Computed values

CH3NC(CH3)O(ads) on Ru(10-11) by rev-vdW-DF2 -> shortest N–Ru bond length between adsorbate and surface 2.10 Å, shortest C–Ru bond length between adsorbate and surface 2.32 Å, shortest O–Ru bond length between adsorbate and surface 2.10 Å, maximum C–N bond distance in the adsorbate 1.47 Å, intramolecular C–C bond length of the adsorbed species 1.51 Å, carbon–oxygen bond length in the adsorbate 1.36 Å